DFT results

Task: estimate the r²SCAN+rVV10 result for the etch step H(g) → H (on the site's own Si), with none of the surface's bonds parted (the first reaction of H• near the Si-Si chain bond of (*Si)(*SiF)2SiF) on F-Si(110) surface with each top Si atom singly terminated (1.25 nm² surface cell).
Answer: change Δp in the outward component of the cell's electric dipole moment from the starting surface to the final state with products adsorbed 0.00 e Å

Q: What does r²SCAN+rVV10 give for the etch step (*GeH)(*Si)2Si(OH) + HF(g) + H2O(g) → (*Si)2SiF(OH) + *GeH2 + H2O(g) (HF breaking the Si-Ge dimer bond, with H2O as the proton's relay) on Si0.5Ge0.5(100), with OH on each dimer's Si and H on its Ge, on alternate sides of the row (at the Si that starts bonded to O at 1.66, Si at 2.35, Si at 2.36 and Ge at 2.47 Å, whose 2.47 Å bond breaks, 1.22 nm² cell) (remark: one random arrangement of the alloy)?
A: The post-reaction outward dipole of the simulation cell minus that of the pre-reaction surface (any gas-phase product excluded) is -0.08 e Å.